PET-OMAD-S (machine-learned potential) predicts that MoSi2-type Ti2Pd (space group I4/mmm) (+0.75% shear, axes [100] and [001]) has an E_strain of 0.248 meV atom⁻¹ and a stress in shear of 0.662 GPa. PET-OMAD-S (machine-learned potential) predicts that Cu2Al3 (space group P-3m1) (uniaxial strain ε = +2.4% along [1-100]) has an E_strain of 2.190 meV atom⁻¹ and a longitudinal stress in uniaxial tension (+) or compression (−) of 1.801 GPa. LDA predicts that rock-salt YN (ε_biax = -1.6% in the (110) plane) has an E_strain of 9.179 meV atom⁻¹ and an average in-plane stress (tensile positive) of -6.750 GPa. LDA gives LaMnGe (space group P4/nmm) ([001] axis strained by +2%, remaining dimensions unchanged) an E_strain of 1.874 meV atom⁻¹ and a longitudinal stress in uniaxial tension (+) or compression (−) of 1.454 GPa. PBEsol predicts that ZnGaF5 (space group Immm) (uniaxial strain ε = -3% along [100]) (remark: doubtful: two programs disagree under PBEsol) has an E_strain of 10.18 meV atom⁻¹. rVV10 gives C10H14O4Pt (space group P-1) (-1.6% biaxial strain in the (001) plane) an E_strain of 0.497 meV atom⁻¹ and an average in-plane stress (tensile positive) of -0.543 GPa. SevenNet-l3i5 (machine-learned potential) predicts that RhNi2Cu2Al5 (space group P4mm) (ε_biax = -0.5% in the (001) plane) has an E_strain of 0.126 meV atom⁻¹ and an average in-plane stress (tensile positive) of -0.337 GPa. r²SCAN gives GaAl5As4Sb2 (space group P3m1) (+3.6% shear strain between [0001] and [1-100]) an E_strain of 3.176 meV atom⁻¹ and a stress in shear of 1.128 GPa.